{"formula": "TiSi2", "sg": "Fddd", "case": "interstitial P, another low site, P takes a site of Si and pushes that atom out, P next to 3 Si and 4 Ti, host Si displaced off the lattice sites, 0.44 Å from the nearest ideal Si site", "xc": "DFT-r2SCAN", "minimum P-Si distance [Å]": 2.19, "minimum P-Ti distance [Å]": 2.41}
{"formula": "Mo-site P in the (112)[11̄0] symmetric tilt GB of MoSi₂ (C11b)", "case": "boundary loaded with 4.89 solute atoms per nm²", "xc": "DFT-r2SCAN", "shortest P–Si interatomic distance [Å]": 2.45, "shortest P–Mo interatomic distance [Å]": 2.64, "Bader partial charge on the P solute [e]": -0.76, "normal expansion relative to the clean grain boundary [Å]": 0.37}